Simulation summary

According to r2SCAN, AuAlS2 in P2/c (+2.25% axial strain in the [001] direction) (remark: without LO-TO splitting) has a top optical phonon of 432 cm-1.
At the PBEsol level, Ta4AlGe in I422 shows a density of states within about 0.2 eV of the Fermi level of 0.605 states/eV per atom, a shear modulus (Hill average) of 112.5 GPa, a Young's modulus (Hill average) of 285.0 GPa, an elastic constant C11 of 314.7 GPa, an elastic constant C12 of 170.1 GPa and an elastic constant C13 of 129.7 GPa.